DFT results

## V5BGe3 (P63/mcm), Cr substituting for V (8-fold site), 1 in 20
HSE12s results
average DOS within approximately ±0.4 eV of the Fermi level: 0.514 states/eV per atom

## Y2PdGa (#123), Si(Ga), 1 in 8
HSE12s results
average DOS within approximately ±0.4 eV of the Fermi level: 0.462 states/eV per atom

## Y8As4P3S (R-3m)
mBEEF results
average DOS within approximately ±0.4 eV of the Fermi level: 0.162 states/eV per atom

## Sb3Te2 (#166), neutral V(Te), 65-atom cell
r²SCAN results
average DOS within approximately ±0.4 eV of the Fermi level: 0.461 states/eV per atom

## Mg5Si3 (I4/mcm), Pb substituting for Si (5-fold site), 8.33% Pb
r²SCAN results
average DOS within approximately ±0.4 eV of the Fermi level: 0.315 states/eV per atom

## MgYScAl (F-43m), Hf substituting for Y, 1 in 8
HSE06 results
average DOS within approximately ±0.4 eV of the Fermi level: 0.467 states/eV per atom

## Ni3In (#221), Pd(Ni), 1 in 24
HSE06 results
remark: doubtful: the cells may be in different spin or electronic states, so their differences needn't come from the stated change
average DOS within approximately ±0.4 eV of the Fermi level: 0.325 states/eV per atom
spin polarization ratio near the Fermi energy: -20.39 %
net spin magnetic moment per cell: 11.93 μB
largest on-site spin moment: 0.781 μB

## Sc5AsTe5 (#12)
SOGGA results
average DOS within approximately ±0.4 eV of the Fermi level: 0.405 states/eV per atom